{"compound": "tetragonal Zn3AgRh2", "space_group": "P4/mmm, no. 123", "method": "DFT (PBEsol)", "bulk modulus [GPa]": 161}